r2SCAN+rVV10 gives C7H6N6O6 [P-1] a Bader volume averaged over C sites of 8.1 Å^3, a Bader volume averaged over H sites of 3.6 Å^3, a Bader volume averaged over O sites of 15.2 Å^3 and a Bader volume averaged over N sites of 11.2 Å^3.
r²SCAN predicts that Y3Ni2Ge4 [C2/m] has a Bader volume averaged over Y sites of 15.6 Å^3, a Bader volume averaged over Ni sites of 14.9 Å^3 and a Bader volume averaged over Ge sites of 23.0 Å^3.
r2SCAN+rVV10 gives AuCl6Sb [P-1] a Bader volume averaged over Au sites of 24.9 Å^3, a Bader volume averaged over Sb sites of 12.9 Å^3 and a Bader volume averaged over Cl sites of 29.2 Å^3.
r2SCAN+U gives Cs2Cu3F12Hf [R-3m] a Bader volume averaged over Cs sites of 37.9 Å^3, a Bader volume averaged over Cu sites of 9.1 Å^3, a Bader volume averaged over Hf sites of 9.7 Å^3 and a Bader volume averaged over F sites of 15.2 Å^3.